With r2SCAN+rVV10, we obtain for ZnSe (100) [F-43m] grown on Cu2ZnSnSe4 (100) [I-4] a work of separation of 1.71 J/m2, a shortest distance across the interface of 2.38 Å and an interfacial dipole of 0.593 eV.
With r2SCAN+rVV10, we obtain for Ar (100) [Fm-3m] grown on NaF (100) [Fm-3m] a work of separation of 0.131 J/m2, a shortest distance across the interface of 3.34 Å and an interfacial dipole of -0.105 eV.
With r2SCAN+rVV10, we obtain for Ni (001) deposited on CaSnO3 (001) (remark: this method failed a lab check: a work of adhesion's change between two substrates) a work of separation of 2.18 J/m2, a work of adhesion (capped at twice the metal surface energy) of 2.18 J/m2 and a contact angle θ of 105 degrees.
Calculations on ZnTe (110) [F-43m] grown on GeTe (100) [Fm-3m], fit 3 with r2SCAN+rVV10 yield a work of separation of 0.398 J/m2, a shortest distance across the interface of 2.71 Å and an interfacial dipole of 0.342 eV.
With r2SCAN+rVV10, we obtain for I-42d CuGaS2(110) on Fddd Sc2Se3(001) a work of separation of 1.12 J/m2, a shortest distance across the interface of 2.41 Å and an interfacial dipole of 0.486 eV.
With r2SCAN+rVV10, we obtain for F-43m ZnS(110) on I-42d CuBS2(101) a work of separation of 0.901 J/m2, a shortest distance across the interface of 2.16 Å and an interfacial dipole of 0.207 eV.
With r2SCAN+rVV10 with HSE06 band edges, we obtain for I-42d CuGaTe2(103) on Pnnm FeAs2(010) a valence band lineup (CuGaTe2 measured from FeAs2) of 0.415 eV and a conduction band lineup (CuGaTe2 measured from FeAs2) of 0.291 eV.
With r2SCAN+rVV10, we obtain for Hf2Si (101) [I4/mcm] grown on SrMg2As2 (10-11) [P-3m1] (remark: this method failed a lab check: work of separation) a work of separation of 1.59 J/m2.